SnMgF4 (C2) by r²SCAN+rVV10 -> ρ 4.42 g/cc, energy relative to the most stable decomposition products 45 meV atom⁻¹, E_coh 4.59 eV/atom
Cr2YB6 (Immm) by DFT-r2SCAN -> ρ 5.17 g/cc, energy relative to the most stable decomposition products 33 meV atom⁻¹, E_coh 5.91 eV/atom, density of states at the Fermi level 0.33 per eV per atom
Ge2Te3 (P-31m) by DFT-r2SCAN -> ρ 4.79 g/cc, energy relative to the most stable decomposition products 9 meV atom⁻¹, E_coh 2.96 eV/atom
GaZn2CuTe4 (I-42m) by r²SCAN+rVV10 -> ρ 5.85 g/cc, energy relative to the most stable decomposition products 5 meV atom⁻¹, E_coh 2.99 eV/atom
rock-salt ScP (Fm-3m) by DFT-r2SCAN -> ρ 3.35 g/cc, energy relative to the most stable decomposition products -268 meV atom⁻¹, E_coh 5.40 eV/atom, density of states at the Fermi level 0.10 per eV per atom [measured: density 3.28 g/cm³ (X-ray), cohesive energy 1062 kJ/mol, or 5.503 eV per atom (heats of formation)]
InBiS3 (P21/m) by r²SCAN+rVV10 -> ρ 5.19 g/cc, energy relative to the most stable decomposition products 78 meV atom⁻¹, E_coh 3.41 eV/atom
MnC4N4H20Te2 (P-1) by r²SCAN+rVV10 -> ρ 2.38 g/cc, energy relative to the most stable decomposition products 59 meV atom⁻¹, E_coh 3.65 eV/atom
Ir4Mn (I4/m) by DFT-PBEsol -> ρ 20.17 g/cc, energy relative to the most stable decomposition products 8 meV atom⁻¹, density of states at the Fermi level 0.84 per eV per atom
A15-type V3Ge, without spin polarization by DFT-r2SCAN -> ρ 7.05 g/cc, E_coh 4.86 eV/atom, density of states at the Fermi level 1.593 per eV per atom
CeK2Te3O12 (R-3m) by DFT-r2SCAN -> ρ 4.51 g/cc, energy relative to the most stable decomposition products 41 meV atom⁻¹, E_coh 4.28 eV/atom
Ti4SrBa3O12 (I4mm) by DFT-r2SCAN -> ρ 5.77 g/cc, energy relative to the most stable decomposition products 6 meV atom⁻¹, E_coh 6.45 eV/atom
NiZr2P (P21/m) by DFT-r2SCAN -> ρ 6.77 g/cc, energy relative to the most stable decomposition products -34 meV atom⁻¹, E_coh 5.94 eV/atom, density of states at the Fermi level 0.59 per eV per atom